When cubic PuZnF6 in Fm-3m is calculated with r2SCAN shifted to the HSE06 gap, the RI (long-wavelength limit) is 1.46, the ε∞ is 2.13, the refractive index at 589 nm is 1.47, the reciprocal dispersive power is 55, the E_onset (direct absorption, α = 1/μm) is 4.64 eV and the computed absorption onset energy minus bandgap is 0.69 eV.
When rhombohedral ScY2LaS6 in R3 is calculated with r2SCAN+rVV10 shifted to the HSE06 gap, the RI (long-wavelength limit) is 2.40, the ε∞ is 5.77, the refractive index at 589 nm is 2.55, the birefringence in the long-wavelength limit is 0.033, the birefringence value (Δn) at λ = 589 nm is 0.035 and the reciprocal dispersive power is 12.
We ran r2SCAN+rVV10 shifted to the HSE06 gap on triclinic OsLi2CsBr8 in P-1 and found that its RI (long-wavelength limit) is 2.40, its ε∞ is 5.75, its refractive index at 589 nm is 1.69, its birefringence in the long-wavelength limit is 0.167, its birefringence value (Δn) at λ = 589 nm is 0.666 and its E_onset (direct absorption, α = 1/μm) is 1.32 eV.
When triclinic PbBe2B2O6 in P-1 is calculated with r2SCAN shifted to the HSE06 gap, the RI (long-wavelength limit) is 1.82, the ε∞ is 3.31, the refractive index at 589 nm is 1.85, the birefringence in the long-wavelength limit is 0.051, the birefringence value (Δn) at λ = 589 nm is 0.054 and the reciprocal dispersive power is 40.
We ran r2SCAN+U shifted to the HSE06 gap on GaWMoO6 in Pc and found that its RI (long-wavelength limit) is 2.48, its ε∞ is 6.15, its refractive index at 589 nm is 2.70, its birefringence in the long-wavelength limit is 0.078, its birefringence value (Δn) at λ = 589 nm is 0.168 and its E_onset (direct absorption, α = 1/μm) is 1.32 eV.
When rhombohedral BiSiSe3 in R-3 is calculated with r2SCAN+rVV10 shifted to the HSE06 gap, the RI (long-wavelength limit) is 3.22, the ε∞ is 10.4, the refractive index at 589 nm is 3.96, the birefringence in the long-wavelength limit is 0.204, the birefringence value (Δn) at λ = 589 nm is 0.408 and the E_onset (direct absorption, α = 1/μm) is 1.81 eV.
We ran r2SCAN shifted to the HSE06 gap on trigonal PuScCdO6 in P-31c and found that its RI (long-wavelength limit) is 2.27, its ε∞ is 5.17, its refractive index at 589 nm is 2.41, its birefringence in the long-wavelength limit is 0.209, its birefringence value (Δn) at λ = 589 nm is 0.241 and its reciprocal dispersive power is 11.
When half-Heusler BiNiGd is calculated with r2SCAN shifted to the HSE06 gap, the RI (long-wavelength limit) is 4.20, the ε∞ is 17.7, the refractive index at 589 nm is 4.71, the E_onset (direct absorption, α = 1/μm) is 1.23 eV, the computed absorption onset energy minus bandgap is 0.87 eV and the E_onset (direct absorption, α = 10/μm) is 1.49 eV.